Simulation summary

Compound	Space group	Case	Functional	Remark	Result
In3AuMg12	P4/mmm	Va_In^0 defect (site 2 of 2), supercell size: 32 atoms	r2SCAN meta-GGA	-	density of states within about 0.4 eV of the Fermi energy 0.394 states/eV per atom
Cd3MgSe2Te2	P3m1	Va_Mg^0 defect (next to 3 Se and 1 Te), supercell size: 48 atoms	CAM-B3LYP	doubtful: a hybrid seldom loses a moment, so this one has probably kept a false state from its start	calculated largest Eg near the Fermi energy 1.470 eV; calculated ε(lowest unoccupied) − ε(highest occupied) 0.000 eV; total spin magnetic moment of the cell 0.000 Bohr magnetons; largest local spin magnetic moment μ_spin 0.128 Bohr magnetons
AgYS2	P2/m	Cd_Ag defect, 1-in-8 replacement	HSE06 hybrid DFT	doubtful: it includes the strain energy of another functional's geometry	ΔE_sub 1.01 eV
Ca4GeTe3S2	P1	-	r2SCAN meta-GGA	doubtful: two programs disagree under PBEsol	589 nm refractive index 3.009